K2NiF4-type Sr2FeO4
functional: r2SCAN+DMFT at 600 K with no U on the anions
DMFT optical spectral weight below 0.5 eV relative to band theory: 26 %
light transmittance τv (10 nm film, DMFT): 60.8 %
solar absorptance αs of the smooth metallic surface (DMFT): 76 %
optical absorption coefficient α at λ = 633 nm (DMFT): 23.5 per μm
reflectance at a wavelength of 633 nm from dynamical mean-field theory: 27 %
paramagnetic gap from the DMFT optics calculation: 0.0 eV